{"formula": "polar o-phase (Pca21) Hf₀.₅Zr₀.₅O₂ (100) film with 6 layers of metal ions and vacuum on both sides", "case": "polarization along c, Hf and Zr in alternating planes, 1×2 cell, clean surfaces, 1 Ca substituting for Hf and 1 O vacancy per 51 Å² cell, dopants in the central layers", "xc": "PBEsol on r2SCAN+rVV10 geometries", "remark": "not checked against measurements; the doped film is only metastable; includes a rearrangement of a face", "solution energy (taking up rock-salt CaO and giving off monoclinic HfO2) [eV per Ca]": 1.039}
{"formula": "free-standing (001) slab of monoclinic (P21/c) HfO₂ with 6 cation layers", "case": "2×1 surface cell, unpassivated surfaces, 1 Ca_Hf and 1 V_O per 53 Å² supercell, dopants in the first (outermost) cation layer", "xc": "one-shot HSE06 on r2SCAN+rVV10 orbitals and geometries", "remark": "not checked against measurements", "solution energy (taking up rock-salt CaO and giving off monoclinic HfO2) [eV per Ca]": -0.814}
{"formula": "a free-standing (0001) film of 7 cation layers cut from wurtzite (P63mc) ZnO", "case": "2×2 cell, with 2 × (OH⁻ added on the positive face and H⁺ added on the negative face), doped with 1 Ca for Zn per 36 Å² cell, dopants in the outermost cation layer at the polarization's negative face", "xc": "one-shot HSE06 on r2SCAN+rVV10 orbitals and geometries", "remark": "not checked against measurements", "solution energy (taking up rock-salt CaO and giving off wurtzite ZnO) [eV per Ca]": 0.607}